[PBEsol] CoFeMnNi (Pmmm), -1% uniaxial strain along [100]: lattice constant a = 3.419 Å, lattice constant b = 3.466 Å, lattice constant c = 3.490 Å, density = 9.173 g/cm³, mean distance to the nearest neighbour = 2.434 Å, shortest distance from Co to its first shell of neighbours = 2.434 Å
[PBEsol] C5Nb2Si3 (R3m): lattice constant a = 3.172 Å, lattice constant c = 40.61 Å, density = 4.649 g/cm³, mean distance to the nearest neighbour = 1.938 Å, shortest distance from C to its first shell of neighbours = 1.892 Å, longest distance from C to its first shell of neighbours = 2.155 Å